Calculated properties

According to r2SCAN, CrPd2 (Pnma) has a V/N of 14.8 Å^3/atom. At the r2SCAN level, niobium ruthenium zinc boride (Nb5Ru10ZnB4) (P4/m) shows a stiffness coefficient c16 of -4.0 GPa. At the r2SCAN level, Ge2P3Sc6Se (C2/m) shows an unscreened intraband plasma energy of 2.87 eV, a minimum principal-axis bare plasma energy ħω_p,min of 2.15 eV, a lowest plasmon frequency of 17.33 eV, an opaque-surface solar absorptance α_sol of 55 %, a daylight transmittance of a 10 nm film of 37 % and an energy width ΔE of the hyperbolic window of 0.00 eV. According to r2SCAN, TaMo10 intermetallic (C2/m) has a distance between nearest molybdenum atoms of 2.71 angstrom and a closest Ta–Mo contact distance of 2.75 angstrom.